We ran RPBE on r2SCAN geometries on a recoiling N atom in BN in F-43m (bonded to 4 B, 184-atom cell at 0 K, kicked about 3° off [100], 52° from pointing at a bonded neighbour, on a line that passes 0.2 Å from the N atom 3.6 Å ahead, one trajectory after a recoil of 29.7 eV) (remark: not checked against measurements) and found that its trajectory maximum of E_pot − E_pot(perfect crystal) is 23.91 eV.

We ran LAK on r2SCAN geometries on an O atom (bonded to 3 In; 2.77 Å from the defect) at an O vacancy holding two H (charge 0; as two H on metals; the missing O was bonded to 2 In and 2 Zn; nearest metals Zn at 2.1 Å, In at 2.3 Å, In at 2.5 Å, In at 3.0 Å and Zn at 3.3 Å) in amorphous In-Zn oxide (In:Zn = 2:1) (remark: such values missed their lab check; a learned potential made the glass; includes a lasting rearrangement of the glass) and found that its ¹⁷O quadrupole coupling constant (C_Q) is 4.58 MHz.

When the reaction In(CH3)3(g) → In(CH3)2* + CH3* (dissociative adsorption) at two bonded surface atoms (bare Ge and bare Ge) on otherwise hydrogen-terminated Ge(110) surface (1.36 nm² cell) is calculated with HSE06-D3(BJ)//r2SCAN+rVV10 (remark: not checked against measurements), the ΔE_ads before reaction (negative if bound) is -0.82 eV and the reaction energy with the separated reactants as the zero of energy, to the product is -2.68 eV.

We ran HSE06-D3(BJ)//r2SCAN+rVV10 on the reaction Fe* + F* + Hhfac(g) → Fe(hfac)* + HF(g) at a top Fe atom (originally bonded to 5 F) on fivefold site of FeF₃(01-12) (1.33 nm² cell) (remark: not checked against measurements) and found that its ligand-uptake reaction energy is -0.44 eV.

When P substituting for Ru at the Σ9 (221)[1-10] symmetric tilt grain boundary in CsCl-type RuAl (most stable site, one solute atom per 0.80 nm²) is calculated with r2SCAN, the d_min(P-Ru) at the P solute is 2.31 Å, the d_min(P-Al) at the P solute is 2.37 Å, the Bader charge of the P solute is -0.87 e and the site volume of the P solute from Voronoi tessellation is 14.4 Å3.

When the reaction Si-O + H2S → Si-SH + H-O of one molecule with one Si-O bond in amorphous Si₃₆O₇₅H₆ cell representing SiO₂ with one OH per six silicon atoms (at one 1.61 Å bond picked as typical, with the attacked Si bonded to 4 O, and the leaving O to 2 Si at an angle of 156° to the bond) is calculated with PBE0-D3(BJ) on r2SCAN+rVV10 geometries (remark: the same calculation in r2SCAN+rVV10 missed its lab check on reaction energies; the glass is a bond-switching model), the ΔE_rxn (vs. free molecule + empty glass, negative = favourable) is 1.16 eV.

When the reaction SiF2I2* → SiF2I* + I* on Ni/Si-terminated NiSi(010) (axes b < a < c) is calculated with r2SCAN+rVV10//rev-vdW-DF2 (remark: not checked against measurements), the reaction energy at infinite separation of the adsorbed species is -1.67 eV.

We ran r2SCAN+rVV10 on the etch step *OH + *OH → *O + H2O(g) (H2O forming from OH and a neighbouring OH; once the site has reacted with 2 HF) on bare hexagonal La2O3(0001) (1.20 nm² cell) (remark: the initial surface may have a lower form) and found that its HOMO level of the slab before the etch step (E_vac = 0) is -5.51 eV and its lowest unoccupied orbital energy of the initial slab on the absolute vacuum scale is -1.32 eV.

We ran PBEsol ΔSCF on r2SCAN+rVV10 geometries on a C atom (bonded to H, O and 2 C) of intact adsorbed iPrOH on HfO₂ (amorphous, 6.7 surface F per nm²) (coverage 0.84 per nm²) (remark: not checked against measurements; one small patch, and a learned potential made the glass; the surface is metastable, as it has a lower form; a bond of the surface opens) and found that its carbon 1s core-level binding-energy shift relative to carbon bonded to H, O and 2 carbon in gaseous 2-propanol is 0.22 eV.

When polar o-HfO₂ co-doped on the cation sublattice with Ca (3.12%) and Ta (6.25%) (stress-free, one quasi-random Hf29Ta2CaO64 cell) is calculated with r2SCAN+rVV10 (remark: not checked against measurements), the ε_∞ (mean) is 4.77.

We ran PBEsol on r2SCAN+rVV10 geometries on perovskite BaZrO₃ with 1 La_Ba and 1 Li_Ba substitutions in 8 formula units (lowest arrangement found, stress-free, space group Pm, pseudocubic axes a ≤ b ≤ c) (remark: not checked against measurements) and found that its a-axis Born effective charge averaged over the La atoms is 4.27 e, its average Born effective charge of La along the b axis is 4.23 e, its ⟨Z*_cc⟩ of La is 3.90 e, its a-axis Born effective charge averaged over the Zr atoms is 6.11 e, its average Born effective charge of Zr along the b axis is 6.05 e and its ⟨Z*_cc⟩ of Zr is 5.86 e.

We ran DD-PBE0 on HSE06 geometries on Ca on Zr's site next to Ta on Zr's site in monoclinic ZrO2 in P21/c (charge 0, spin 1/2, about C1 symmetry, nucleus: Zr with 7 O at 2.04 to 2.27 Å, 2.13 Å from the atom with the most spin) (remark: this charge is never the stable one; the isotropic part lacks core polarization) and found that its axial hyperfine parameter b of ⁹¹Zr (defined by A∥ = a + 2b) is 0.54 MHz.

When an N atom (in a molecule with no bond to the surface; bonded to 2 C and Si; accepting an H bond from O; one of 3 alike) of intact adsorbed SiH(NMe2)3 on hydroxyl-covered (0001) face of alpha-Al₂O₃ bearing 15.3 bridged OH groups per square nanometre (coverage 0.73 per nm²) is calculated with r2SCAN ΔSCF on r2SCAN+rVV10 geometries (remark: not checked against measurements), the chemical shift ΔE_b of the N 1s core level relative to N with 2 C and one Si as bonded neighbours in an isolated HSi(NMe2)3 molecule is -0.96 eV, the N 1s core-electron binding-energy shift excluding final-state relaxation, relative to N coordinated by 2 C and Si in gas-phase SiH(NMe₂)₃ is -0.14 eV and the final-state contribution to the N 1s core-level shift vs. N bonded to 2 C and Si in gas-phase SiH(NMe2)3 is -0.82 eV.

We ran DD-r2SCAN + one-dimensional multiphonon theory with HSE06 coupling on the Zr(Si)-Zr(Si) complex in low quartz (O₂Si) (net spin 1 μB at charge +1 and 0 μB at charge 0) (remark: it has rearranged away from the named sites; the pair isn't bound at some charges; one vibration describes it poorly; from an extrapolated curve; other routes probably dominate; such values missed their lab check badly, and real capture can be far faster) and found that its direct multiphonon hole capture cross-section at 300 K, charge state 0 is 1.4e-15 cm².

When the reaction Zn* + CH3CN(g) → Zn(CH3CN)* at a top Zn atom (originally bonded to 5 F) on ZnF₂(110) surface (1.65 nm² cell) is calculated with RPBE//r2SCAN+rVV10 (remark: not checked against measurements), the ligand-uptake reaction energy is -0.52 eV.

We ran r2SCAN on an O vacancy (charge +1; the missing O was bonded to 2 Ga and 1 Zn; nearest metals Ga at 1.6 Å, Ga at 2.0 Å, Zn at 2.4 Å, Zn at 3.1 Å and Zn at 3.2 Å) in amorphous Ga-Zn oxide (Ga:Zn = 1:1) (remark: not checked against measurements; a learned potential made the glass; this form is never the stable one in HSE06) and found that its In, Ga and H hyperfine-induced ESR width (SD of the full spectrum about its centre) is 67.3 mT, its standard deviation of the full EPR spectrum due to In, Ga and H hyperfine splittings excluding the largest-contributing nucleus is 2.4 mT and its normalized participation ratio of the spin density (~160-atom cell) is 0.041.

When a single Al adatom on 3% biaxially tensile-strained Rh(111) is calculated with RPBE (remark: not checked against measurements; the program warned about an electronic state), the hopping barrier along the easiest diffusion direction is 0.224 eV.

We ran ωB97X-D3(BJ) on the transition state for the gas-phase ligand-exchange reaction MoO₂I₂ + SiCl₄ → MoO₂ClI + SiCl₃I (singlet path) and found that its r(Mo–I) for the bond being broken is 2.73 Å, its Mayer bond order of the scissile molybdenum–iodine bond is 0.76, its r(Si–Cl) for the bond being broken is 2.28 Å, its Mayer bond order of the scissile silicon–chlorine bond is 0.72, its bond-forming Mo···Cl distance is 2.54 Å and its Mayer bond order of the incipient Mo···Cl bond is 0.54.

When the Pd(Ga) defect in CuAu-I ordered In₀.₅Ga₀.₅As in No. 115 (In and Ga in alternate (001) planes (the real alloy is mostly random), charge +1, atom: In with 4 As at 2.63 to 2.67 Å, 4.0 Å from the defect) is calculated with r2SCAN ΔSCF (remark: such values missed their lab check, which had only other elements; one k-point can split like atoms by about 0.3 eV), the initial-state term of ΔE_B(In 3d) (defective minus perfect crystal) is 0.18 eV.

When the aqueous cleavage of the In-O bond of In(OH)2(H2O)-OZn(OH)(H2O)2 (a cluster model of an oxide of In, Ga, Zn or Sn, such as IGZO or ITO) by acid hydrolysis with H3O⁺ (3 further explicit waters, etchant at 1 mol/L, hydrolysis) is calculated with PBE0-D3(BJ)/SMD//B3LYP-D4 (remark: this method missed its lab check; the metal has fewer neighbors than in many solids, so may react far more easily than its film; the metal may hold too few waters; ωB97M-V's barriers on metals are below measured ones; forms with a further bridge, which can be much lower, were left out), the ΔG‡ at 25 °C (maximum rise in G from the reactants or any prior minimum) is 30.6 kJ/mol and the decadic logarithm of the Eyring–Polanyi rate per bond in s⁻¹ at 25 °C with etchant at 1 mol dm⁻³ is 7.4.

When the C(N)-Ti(Al) complex in wurtzite AlN (charge +1, spin 1/2, about C3v symmetry, nucleus: Ti with 3 N at 1.92 Å and 1 C at 1.97 Å, part of the defect, 1.97 Å from the atom with the most spin) is calculated with HSE06 (remark: transition-metal guests' couplings missed their lab check; the orbital term is left out, and may be large), the dipolar hyperfine constant T for ⁴⁷Ti (A∥ = a_iso + 2T) is -7.90 MHz.

When SiH₃N(CH₃)₂* → SiH₂N(CH₃)₂* + H* on Co/Si-terminated CoSi(100) with 3.4 preadsorbed CO per nm² (1.17 nm² cell) is calculated with optB88-vdW//rev-vdW-DF2 (remark: the same calculation in rev-vdW-DF2 missed its lab check on clean surfaces' barriers), the apparent activation barrier, referenced to the gas-phase reactant is -2.07 eV.

When an O atom (bonded to 1 Ga and 3 Zn at 1.87 to 2.04 Å) in amorphous In-Ga-Zn oxide (In:Ga:Zn = 1:3:6) (defect-free, quenched sample 7) is calculated with r2SCAN (remark: such values missed their lab check; a learned potential made the glass), the ¹⁷O quadrupole coupling constant (C_Q) is -3.21 MHz and the EFG asymmetry parameter η is 0.36.

We ran ωB97X-D3(BJ) on the transition state for the gas-phase ligand-exchange reaction BBr₃ + AlI₃ → BBr₂I + AlBrI₂ (singlet path, step 1 of 2) and found that its Al–Br distance (bond formed in the reaction) is 2.54 Å and its Al-Br MBO (bond formed on reaction) is 0.53.

When the reaction Sc(Me-amd)3* → Sc(Me-amd)2* + Me-amd* on Sc/Si-terminated ScSi(010) (axes c < a < b) (Me-amd: N,N'-dimethylacetamidinate) is calculated with rev-vdW-DF2 (remark: this method puts whole depositions too far uphill), the reaction energy at infinite separation of the adsorbed species is -0.80 eV.

When a recoiling Sb atom in GaSb in F-43m (bonded to 4 Ga, 144-atom cell at 0 K, kicked along [0.32 -0.48 1], 26° from pointing at a bonded neighbour, on a line that passes 1.2 Å from the Ga atom 2.4 Å ahead) is calculated with r2SCAN molecular dynamics (remark: not checked against measurements), the stored defect energy after relaxation (11.9 eV PKA) is 4.07 eV.

When the removal of one surface atom as SiF2(g) on Si(111) slab with F surface coverage of 15.6 atoms per square nanometre, built from the bare (2×2) surface with adatoms and rest atoms (1.53 nm² cell) is calculated with HSE06//r2SCAN+rVV10 (remark: not checked against measurements; a rebuilt layer, which a real surface needn't reach; an upper bound), the E_removal (easiest site found, any ligands from the surface) is 1.76 eV.

When interstitial Cu at the Ga core of the Lomer edge dislocation in GaP in F-43m (Burgers vector 1/2⟨110⟩, line along ⟨110⟩, glide plane (001), core structure: 5/7 ring, one defect per 15.4 Å of line) is calculated with HSE06 on r2SCAN geometries (remark: not checked against measurements; the crystal between the cell's cores is strongly sheared), the stable q (core site, E_F − E_V = E_g/2) is 1 e, the most stable charge state in the bulk with the Fermi level at mid-gap is 1 e and the Fermi level above the bulk VBM at which the defect in the bulk changes between charge states +1 and -1 is 2.07 eV.

We ran HSE06 ΔSCF on r2SCAN geometries on the Sb(Ge)-Si(Ge) complex in rutile GeO₂ in No. 136 (charge +1, atom: Si with 6 O at 1.76 to 1.85 Å, part of the defect) (remark: such values missed their lab check; the frozen core may make Si's shifts 10 to 20% too large) and found that its Si 2p core-level shift with respect to Si_Ge in the 0 charge state is 0.39 eV.

When the Al(Hf)-W(Hf) complex in ordered Hf₀.₅Zr₀.₅O₂ in No. 7 (polar orthorhombic phase, Hf and Zr in alternate (001) planes, charge -2, spin 3/2, about C1 symmetry, nucleus: O with 2 Zr at 2.01 to 2.14 Å and 1 W at 2.07 Å, 2.07 Å from the atom with the most spin) is calculated with r2SCAN on HSE06 geometries, the integrated spin magnetization in the atom's Voronoi volume is 0.106 electrons.

We ran HSE06 at r2SCAN's lattice on the N(O)-Ti(In) complex in c-In₂O₃ (charge +2, C1 symmetry) and found that its bond length r(N–O) in the defect centre is 1.476 Å.

We ran LAK on r2SCAN geometries on a Ga atom (bonded to 4 O; 1.76 Å from the defect) at an O vacancy (charge +2; the missing O was bonded to 2 In and 1 Ga; nearest metals Ga at 1.8 Å, In at 2.4 Å, In at 2.6 Å, Zn at 3.2 Å and In at 3.5 Å) in amorphous 5:1:6 indium-gallium-zinc oxide (remark: such values missed their lab check; a learned potential made the glass) and found that its ⁷¹Ga QCC (C_Q) is -14.6 MHz.